crystal  system  theory  result
gas-phase reaction Ti(N(CH3)2)4 + cyclo[NHSiH2NHSiH2] → Ti(NHSiH2NHSiH2N(CH3)2)(N(CH3)2)3  second reactant: a molecular model of a silazane ring of two Si; surface modeled: silicon nitride  ωB97X-D3(BJ)  Hirshfeld charge on Ti in the product 0.52 e; Hirshfeld charge of the reaction-site Si atom in the product 0.39 e
insertion channel of the gas-phase SiF2 + Ti(CH3)Cl3 reaction leading to Ti(SiF2CH3)Cl3  -  ωB97X-D3(BJ)  Hirshfeld charge on Ti in the product 0.35 e; Hirshfeld charge on Si in the product 0.39 e